DFT results

r2SCAN predicts that oxygen vacancy with incorporated selenium near the interface of amorphous SiO2 on amorphous InGaZnO4, model 2 (distance from interface 1 into the amorphous InGaZnO4: 0.5 Å) (remark: one site in one model; the glass itself may hold the carrier; includes a wider rearrangement of the stack; the same calculation in HSE06 missed its lab check) has an E(+2/0) − E_V, with E_V of amorphous InGaZnO4 of 0.76 eV.